Simulation summary

Within r²SCAN+D3(BJ)-ATM, Ga2Ti2O7 (#14) is found to have a hole mass (harmonic mean over directions) of 1.575 m_e.
Mg4IrZn (#140) was studied in r2SCAN meta-GGA, where its density of states within about 0.4 eV of the Fermi level equals 0.382 states/eV per atom.
Bi3SbSe2Te4 (#6) was studied in PET-OMAD-S+D3(BJ) (machine-learned potential), where its shear modulus (Hill average) equals 22.55 GPa, its Young's modulus (Hill average) equals 57.86 GPa, its highest zone-centre vibration of the computed cell equals 162.2 cm⁻¹, its energy of mixing from Sb2SeTe2 and Bi2SeTe2 in the R-3m structure equals -0.110 meV/atom and its Poisson's ratio (Hill average) equals 0.283.
Within PET-OMat-S (machine-learned potential), a (1 1 0)-oriented RuNiCuAl2 surface (#107) (d_slab = 4.2 Å) is found to have a surface energy of 1.8 J/m2.
Within r²SCAN+rVV10, Co2Te2ClBr (Pmm2) is found to have a lattice constant a of 3.563 Å, a lattice constant b of 5.127 Å, a lattice constant c of 7.285 Å, a density of 6.095 g/cm³, a mean distance to the nearest neighbour of 2.410 Å and a mean spacing of the layers of 7.285 Å.
Within DFT-LDA, a (10-10) film of Sc2InN (about 14 Å thick (on the ordered crystal's own axes)) is found to have a calculated band gap of 0.0 eV.
As measured, ZnSe (cubic, F-43m) has an electron affinity of 4.09 eV. Within r2SCAN meta-GGA, a (11-20)-oriented zinc selenide surface (#160) (d_slab = 4.0 Å) is found to have an electron affinity of 3.0 eV.
Within DFT (PBEsol), a neutral S-site vacancy in Ti4InN2S (#187) (32-atom supercell) is found to have a density of states within about 0.4 eV of the Fermi level of 0.549 states/eV per atom.
A Sb atom occupying a Hg lattice site in HgGaAlS3Se (#1) (on 1 of 5 sublattice sites) was studied in HSE06 hybrid DFT (remark: doubtful), where its calculated widest gap near the Fermi level equals 1.044 eV.
A neutral Mg-site vacancy (next to 4 Ga and 5 Mg) in BaMg3Ga2 (#2) (relative to the pure elements, supercell of 36 atoms) was studied in r2SCAN meta-GGA, where its formation energy equals 1.4 eV.
Ag3GeS4 (#121) was studied in mBEEF, where its density of states within about 0.4 eV of the Fermi level equals 0.545 states/eV per atom.
SrCaMgAsSb (#36) was studied in PET-MAD-S 1.6 (machine-learned potential), where its volume equals 29 Å³/atom.
a (1 0 0)-oriented RhAl8 surface (#139) (d_slab = 12.6 Å) was studied in DFT (PBEsol), where its calculated band gap equals 0.0 eV.
Within HSE06 hybrid DFT, a neutral Se-site vacancy (site 4 of 4) in NbWS2Se2 (#156) (48-atom supercell) is found to have a density of states within about 0.4 eV of the Fermi level of 0.213 states/eV per atom.
A neutral O self-interstitial in ordered Sn0.25Ge0.75O2 (#12) (36-atom supercell) was studied in HSE06 hybrid DFT, where its calculated widest gap near the Fermi level equals 3.605 eV and its calculated gap between filled and empty levels equals 3.605 eV.
Si substituting for Ge (3-fold site) in La3Co2Ge4 (C2/m) (1 in 12) was studied in r2SCAN meta-GGA, where its lattice constant a equals 11.58 Å, its lattice constant b equals 4.184 Å, its lattice constant c equals 8.256 Å, its mean distance from the doped site to its 3 nearest neighbours equals 2.262 Å and its change in volume per atom equals -0.441 %.
A neutral Hf-site vacancy (site 3 of 3) in Hf5Te8 (#12) (hafnium-rich, 26 atoms/cell) was studied in HSE06 hybrid DFT (remark: doubtful: it includes the strain energy of another functional's geometry), where its formation energy equals 1.6 eV.
Within r²SCAN+D3(BJ), Ti17AlS18 (R3m) is found to have a density of states within about 0.4 eV of the Fermi level of 0.313 states/eV per atom.
Within DFT-LDA, a 2D slab of aluminum thiophosphate (#12) (2-layer stack) is found to have an ionization potential of 6.3 eV.
Within r²SCAN+D3(BJ), beryllium selenide (#164) is found to have an elastic constant C33 of 36.50 GPa, an elastic constant C44 of 5.97 GPa and a Poisson's ratio (Hill average) of 0.256.
URe3O12 (Im-3m) was studied in PBEsol+U, where its density of states within about 0.4 eV of the Fermi level equals 0.325 states/eV per atom.
Te substituting for Se (3-fold site) in ScSe5 (Cmcm) (1 in 30) was studied in optB88-vdW (remark: doubtful), where its density of states within about 0.4 eV of the Fermi level equals 0.372 states/eV per atom.
Within r2SCAN meta-GGA, a neutral Ti-site vacancy (site 2 of 2) in Zr4Ti3N7 (#2) (relative to the pure elements, supercell of 28 atoms) is found to have a formation energy of 2.9 eV.
Measurements on KBH4 (Fm-3m) find a formation enthalpy of -229 kJ/mol. Within r2SCAN meta-GGA, β-potassium borohydride is found to have a formation energy of -0.5 eV/atom.